First-principles data

Rh(hfac)(CO)2* → Rh(CF3C(O)CC(CF3)O)(CO)2* + H* on Rh(111) with 10.2 Si atoms nm⁻² preadsorbed, 1.57 nm² cell, hfac: hexafluoroacetylacetonate / harmonic transition-state theory on RPBE//rev-vdW-DF2 (remark: the surface itself rearranges; the barrier may be too high, as the path starts above the reactants' lowest state; may be too fast, as any rise to the separated fragments isn't counted) / 200 °C forward rate constant, log10(k/s⁻¹): 6.4 / 300 °C forward rate constant, log10(k/s⁻¹): 7.5 / 400 °C forward rate constant, log10(k/s⁻¹): 8.3
clean (101) face of TiO2 in the anatase structure, F atom (bonded to C; one of 4 alike) of intact adsorbed hexafluorobutadiene, θ = 0.86 nm⁻² / r2SCAN on r2SCAN+rVV10 geometries (remark: at best metastable, as a reacted form is lower) / ground-state Bader charge of F: -0.65 e / Bader charge on F in the core-hole state, including the charge of the hole: 0.07 e / increase in the adsorbate's Bader electron population with the core hole (an overestimate of the charge transfer): 0.08 / max–min spread in initial-state F 1s chemical shifts among like atoms: 0.11 eV
initially bare 4H-SiC(11-20), after adsorbing 0.9 HCl per nm², 1.07 nm² cell / r2SCAN+rVV10 / mean Bader charge of added H bonded to 1 C: 0.05 e / mean H-C bond distance for added H coordinated to 1 C: 1.098 Å
AlN(10-10)-supported Re_2 cluster (bare support), best structure from the search, no reaction with the substrate / DFT (PBEsol) (remark: the same calculation in r2SCAN+rVV10 missed its lab check) / −E_form per atom of the adsorbed cluster, relative to isolated adatoms (positive = stable): 1.75 eV / energy cost of splitting off one atom as an isolated adatom: 3.49 eV / energy per atom relative to the bulk metal: 3.64 eV / per-atom atomization energy of the supported cluster, to free atoms and the bare surface: 5.15 eV
amorphous In-Ga-Zn oxide (In:Ga:Zn = 4:1:1), O atom (neighbours Ga at 1.86 Å (which has 4 O), Ga at 1.95 Å (4 O), Zn at 2.05 Å (4 O), In at 2.26 Å (6 O)), defect-free, quenched sample 7, rearranged to a lower form, 1 eV broadening, energy scale calibrated to ZnO's measured peak / r2SCAN with a full core hole (remark: such values missed their lab check; a learned potential made the glass) / O K-edge XANES onset energy at σ = 0.25 Mb: 532.74 eV / center of mass of the O K-edge XAS spectrum between 528 and 548 eV: 538.79 eV / O K-edge XAS peak position (1st of 2 peaks): 534.6 eV / O K-edge photoabsorption peak location (no. 2 of 2): 539.2 eV
a-InGaZnO4 surface at a coverage of 6.9 OH/nm², band of the bend of OH bonded to two Zn (mixed with the bend of OH bonded to Ga; the higher in wavenumber of 2 such; one mode per cell) at the reacting site before the step O-H* + O-SiH2(NHtBu)* → (O)2SiH2* + tBuNH2 (earlier: SiH2(NHtBu)2 binds at O-H and loses NHtBu as tBuNH2), in-plane cell area of 1.2 nm² / r2SCAN+rVV10 (remark: not checked against measurements; one small patch, and a learned potential made the glass) / infrared intensity per cell for polarization perpendicular to the surface: 1.1 km/mol
non-crystalline In–Ga–Zn oxide with [In]:[Ga]:[Zn] = 1:3:2, O atom (bonded to 1 In and 2 Ga; 2.96 Å from the defect) at interstitial H (charge -1; as H on metal; nearest metals In at 1.9 Å, Ga at 1.9 Å, Zn at 2.0 Å, Ga at 3.1 Å and Ga at 3.3 Å) / DFT (r2SCAN) (remark: not checked against measurements; a learned potential made the glass; usually not the lowest form at this charge; without the cell's charged background, about 0.2 eV higher per unit of positive charge; with the core hole its sign may differ) / initial-state oxygen 1s core-electron binding energy minus its mean value in the film without defects: -0.04 eV / initial-state O 1s core-level binding energy shift relative to the same atom in the defect-free structure: -0.10 eV
surface step Si2H6* + F* → SiH3SiH2* + HF* on Si-terminated C54-TiSi2(111) with 15.4 F per nm² already adsorbed, in-plane cell area 1.36 nm² / r2SCAN+rVV10//rev-vdW-DF2 (remark: the same calculation in rev-vdW-DF2 missed its lab check on clean surfaces' barriers; the surface itself rearranges; the layer rearranges into a lower form than its reference; it may split as it lands; an adsorbed state may be short-lived; the layer has a lower arrangement that the search missed; may include a further rebuilding of the surface) / activation barrier from reactants adsorbed at infinite separation: 2.35 eV
clean Mo(110), ordered monolayer of the carboxylic acid C12H25NO2 (R-COOH → RCOO* + ½ H2, R = 11-aminoundecyl), areal density 4.77 nm⁻², 1-molecule supercell / r2SCAN+rVV10 on rev-vdW-DF2 geometries (remark: not checked against measurements; a carboxylate has bent over, and binds through its carbon too) / SAM formation energy per molecule vs the unfunctionalized surface and gas-phase precursor (negative if exothermic): -3.45 eV
α-cristobalite SiO2(101) with a single-silanol density of 4.9 nm⁻², band of the Si-O stretch of OH bonded to Si (mixed with the motion of the slab's own bonds; 3 modes per cell) at the reacting site before the step Hf-O-H* + ZnEt2 → Hf-O-ZnEt* + C2H6 (earlier: HfCl4 binds at O-H and loses Cl as HCl, then H2O replaces the grafted group's Cl with OH, releasing HCl (three times)), in-plane cell area of 1.6 nm² / r2SCAN+rVV10 (remark: not checked against measurements) / infrared intensity per cell for polarization perpendicular to the surface: 140 km/mol
C-type yttria, Y-site Co, yttrium site having 6 oxygen neighbours, mean distance 2.28 Å, excess of spin-up over spin-down worth 6 μB at charge +2 and 5 μB at charge +1, charge +1 relaxed to a metastable form / DFT (r2SCAN) (remark: the same atoms are lower as another defect; the spin is unsure; one charge would lose its carrier to a band; such energies were too low in their lab check) / vertical PL energy, conduction band electron captured by the defect at q = +2: 3.77 eV
reaction Ir(cod)Cp(g) + 69/2 O3(g) → Ir(s) + 13 CO2(g) + 69/2 O2(g) + 17/2 H2O(g), cod: 1,5-cyclooctadiene / optB88-vdW//rev-vdW-DF2 (remark: this method missed its lab check, putting depositions too far uphill) / electronic energy of reaction: -119.33 eV / reaction free energy at 200 °C with each gas at 1 bar: -133.17 eV / reaction free energy at 300 °C with each gas at 1 bar: -136.18 eV / reaction free energy at 400 °C with each gas at 1 bar: -139.12 eV
clean Cu(111), surface Cu atom (bonded to 9 Cu, and to Hf of the adsorbate; level with the adsorbate-free surface's top heavy atom; one of 2 alike) beside intact adsorbed Hf(OtBu)4, θ = 0.67 nm⁻² / PBEsol ΔSCF on r2SCAN+rVV10 geometries (remark: its lab check passed, but had no case like this) / Cu 2p3/2 core-level binding energy (CLBE, Fermi-level reference, aligned to one measured peak): 932.76 eV / Cu 2p3/2 BE shift from the substrate signal: -0.05 eV
bare TiN film surface, (100) orientation, reaction GaMe3 → GaMe2* + Me* (dissociative adsorption), A = 1.16 nm² per surface cell / RPBE//r2SCAN+rVV10 (remark: not checked against measurements; its electronic state is in doubt) / precursor-state adsorption energy before reaction (negative = bound): 0.11 eV / E(product) − E(separated reactants): 0.76 eV
transfer of one chlorine atom from Al(CH3)2Cl* to the surface, leaving Al(CH3)2*, on CoAl(110) (Al/Co-terminated, 3.3 preadsorbed PF3/nm²), in-plane cell area 0.91 nm² / optB88-vdW//rev-vdW-DF2 (remark: the same calculation in rev-vdW-DF2 missed its lab check on clean surfaces' barriers; the saddle is mainly another motion than the bond's breaking; the clean surface's value is doubtful) / ΔΔE_TS (covered − clean, each vs. gas phase): 0.35 eV
step HCOOH* → HCOO* + H* on p-cymene-precovered Ru(10-15) (0.6 p-cymene/nm²), 1.69 nm² cell, cymene: p-cymene / rev-vdW-DF2 (remark: the search may have missed a lower arrangement of the layer) / length of the breaking O-H bond in the transition state: 1.31 Å / transition-state imaginary-mode wavenumber with immobile slab atoms, sign dropped: 1332 cm-1 / net atomic Bader charges summed over the adsorbate in the transition state: -0.62 e / ZPE correction to E_a,fwd: -0.19 eV
the gas-phase oxidative addition Rh(hfac)(CO) + SiH2Cl2 → RhH(SiHCl2)(hfac)(CO), hfac: hexafluoroacetylacetonate / r2SCAN-D4//ωB97X-D3(BJ) (remark: the same calculation in ωB97M-V missed its lab check on transition metals' reaction enthalpies) / enthalpy change of the reaction at 298 K: -202.0 kJ/mol
amorphous Si2N2O with 1.7 NH2, 3.4 OH and 3.4 NH per nm², etch step (*NH)2(*O)Si(OH) + HF(g) + NH3(g) → (*NH)(*O)SiF(OH) + *NH2 + NH3(g) (HF breaking the Si-N back bond, with NH3 as the proton's relay), at the Si that starts bonded to O at 1.62, O at 1.66, N at 1.70 and N at 1.73 Å, whose 1.73 Å bond breaks, 1.18 nm² cell / r2SCAN+rVV10 (remark: not checked against measurements; a proton is already shared or passed in the adsorbed state; one patch of a glass that a learned potential made; one site of one small amorphous model; the surface is metastable, as it has a lower form) / pre-reaction coadsorption energy of the two molecules (negative values indicate binding): -1.86 eV
the aqueous oxidation of the Ge-Si bond of GeH(OH)2-SiH3 (a cluster model of SiGe) by H2O2 with F⁻, 3 further explicit waters, etchant at 1 mol/L, its parts already together, multistep oxidation / ωB97M-V/SMD//B3LYP-D4 (remark: this method missed its lab check; the change with temperature is unreliable; ωB97M-V's barriers for Ge and SiGe are far above those from measured etch rates) / ΔG‡ at 80 °C (maximum rise in G from the reactants or any prior minimum): 75.9 kJ/mol / lg(k/s⁻¹) per bond from Eyring theory at 80 °C and c(preassociated etchant) = 1 mol/L: 1.6
ordered Hf0.5Zr0.5O2 in #7, vacancy-vacancy pair (V_{Zr}–V_{O}), 2Hf+1Zr-coordinated O site (mean 2.11 Å), net spin polarization 1 μB in the +1 charge state and 0 μB in the 0 charge state, 0 state taken in its metastable configuration / DFT (r2SCAN) / generalized coordinate change ΔQ, charge states +1/0: 2.78 amu^½ Å / ΔR_max between charge states +1 and 0: 0.27 Å
Ca-Zr co-doped h-BN-like AlN (8.33% Ca, 8.33% Zr of cation sites), constrained to be planar, on a wurtzite-phase (0001) template at +2% epitaxial strain, single quasirandom Al40Ca4Zr4N48 supercell / r2SCAN+rVV10 (remark: not checked against measurements) / energy relative to the wurtzite film: 237.2 meV per formula unit
zinc-blende aluminum arsenide, Si-Si pair (Si_{Al}–Si_{Al}), charge 0, atom: As with 1 Si at 2.34 Å and 2 Al at 2.46 Å, 2.3 Å from the defect / PBEsol ΔSCF on r2SCAN geometries (remark: such values missed their lab check; one k-point can split like atoms by about 0.3 eV) / As 3d XPS chemical shift relative to the defect-free host: -0.24 eV
amorphous gallium zinc oxide with an atomic Ga:Zn ratio of 1:5, Zn atom (neighbours O at 1.87 and 1.99 Å; nearest metal Zn at 2.98 Å; 3.3 Å from the defect) with the most spin in its sphere at an O vacancy holding one H (charge 0; as H on metal; the missing O was bonded to 2 Ga and 1 Zn; nearest metals Ga at 1.7 Å, Zn at 2.0 Å, Ga at 2.9 Å, Zn at 3.0 Å and Zn at 3.3 Å) / DFT (r2SCAN) (remark: a learned potential made the glass; it may ionize in a larger cell; this form is never the stable one in HSE06) / s-orbital spin population in the atom's PAW sphere: 0.138 electrons / α minus β p-electron population in the atom's PAW sphere: 0.061 electrons / net spin of d character in the atom's projector augmented-wave sphere: -0.004 electrons
Si(111)–OH at 100% coverage of the Si atop sites, band of the Si-O stretch of OH bonded to Hf and Si (2 modes per cell) at the reacting site after the step O-H* + HfCl4 → O-HfCl3* + HCl, in-plane cell area of 1.2 nm² / DFT (PBEsol) (remark: an idealized termination; the product may have lower forms) / mean bond length ⟨r⟩ of the stretching bonds: 1.735 Å
interstitial hydrogen near the interfaces of SiO2 with the two polar faces of Al0.25Ga0.75N, N-face (000-1) Al0.25Ga0.75N/amorphous SiO2 interface 2, 2.4 Å on the a-SiO2 side, bonded to 1 O in charge state +1, to 1 Ga in charge state -1 / hybrid DFT (HSE06) (remark: one site in one model; its depth differs with its charge; this method missed its lab check) / E_t − E_v (+1/-1), Al0.25Ga0.75N: 3.24 eV / distance below the Al0.25Ga0.75N CBM of the Fermi level at which charge states +1 and -1 have equal formation energy: 0.48 eV / +1/-1 trap level above the valence band edge of amorphous SiO2: 4.09 eV / E_CBM(a-SiO2) − ε(+1/-1): 3.38 eV
bare β-Mo2N(001), ordered monolayer of the thiol C12H26S (R-SH → RS* + ½ H2, R = dodecyl), 3.69 molecules per nm², 2 per cell / BEEF-vdW on rev-vdW-DF2 geometries (remark: this kind of calculation missed its lab check; r2SCAN+rVV10's magnetism here may be an artefact; such changes were mostly too negative) / coating-induced work function change: -0.70 eV
C in Fd-3m, S on C's site, net spin 1 μB at charge +1 and 0 μB at charge 0 / DFT (r2SCAN) (remark: such values missed their lab check) / relaxation energy in charge state +1, from the equilibrium geometry of charge state 0: 0.54 eV / HR factor, q = +1, starting at the q = 0 geometry: 9.6 / accepting-mode phonon energy ħΩ for charge state +1, along the +1/0 configuration coordinate: 56 meV / relaxation energy in charge state 0, from the equilibrium geometry of charge state +1: 0.36 eV / HR factor, q = 0, starting at the q = +1 geometry: 5.8 / accepting-mode phonon energy ħΩ for charge state 0, along the +1/0 configuration coordinate: 63 meV
gas-phase reaction CaMe2 → CaMe + Me / a collision-limit estimate on PBE0-D3(BJ) (remark: not checked against measurements) / log10 of the upper-bound first-order rate constant (s⁻¹) in the high-pressure limit at 200 °C: -6.0 / log10 of the upper-bound first-order rate constant (s⁻¹) in the high-pressure limit at 300 °C: -2.2 / log10 of the upper-bound first-order rate constant (s⁻¹) in the high-pressure limit at 400 °C: 0.5
amorphous gallium zinc oxide with an atomic Ga:Zn ratio of 5:1, O atom (neighbours Ga at 1.85 Å (which has 4 O), Ga at 1.94 Å (5 O), Zn at 2.08 Å (4 O); 2.45 Å from the defect) at interstitial H (charge -1; as H on metal; nearest metals Ga at 1.6 Å, Zn at 1.9 Å, Ga at 3.0 Å, Ga at 3.2 Å and Ga at 3.2 Å) / DFT (r2SCAN) (remark: such values missed their lab check; a learned potential made the glass; usually not the lowest form at this charge) / oxygen-17 quadrupolar coupling C_Q: 4.76 MHz / EFG tensor asymmetry: 0.73
reactant complex of the gas-phase reaction Hf(CH3O)3Cp + cyclo[NHSiH2NHSiH2] → Hf(NHSiH2NHSiH2OCH3)(CH3O)2Cp, singlet; second reactant: a molecular model of a silazane ring of two Si; surface modeled: silicon nitride / ωB97X-D3(BJ) / r(Hf–O) of the scissile bond: 2.09 Å / Hf-O Mayer bond order (bond broken by the reaction): 0.56 / r(Si–N) of the scissile bond: 1.74 Å / Si-N Mayer bond order (bond broken by the reaction): 1.06 / hafnium–nitrogen distance for the bond that the reaction forms: 4.00 Å / Hf-N MBO (bond formed on reaction): 0.03
bilayer of GaSe-type GaInS2 (S-Ga-In-S from the bottom) on GaSe-type GaInS2 (S-In-Ga-S from the bottom) in AbbA BaaB stacking, site order: bottom to top, uppercase = anion / rev-vdW-DF2 (remark: not checked against measurements) / distance from the top atomic plane of the lower layer to the bottom atomic plane of the upper layer: 3.110 Å / rigid-layer shear mode frequency: 14.6 cm-1 / wavenumber of the rigid-layer breathing mode: 28.6 cm-1
orthorhombic-phase (100) Hf0.5Zr0.5O2 on top of a-SiO2, Hf atom (bonded to 6 O at 1.92 to 2.71 Å and 1 Si at 2.60 Å; 2.2 Å from the defect's centre; 1.2 Å into the orthorhombic Hf0.5Zr0.5O2 from the interface) at an O vacancy (charge -2; 0.4 Å into the orthorhombic Hf0.5Zr0.5O2 from the interface) in a stack / HSE06 ΔSCF (remark: atoms' shifts narrowly missed their lab check; one small model of the interface; the alloy is an ordered stand-in; the frozen core made Hf's shifts 21% too large in test molecules) / E_B(Hf 4f, with defect) − E_B(Hf 4f, same atom without defect): -1.68 eV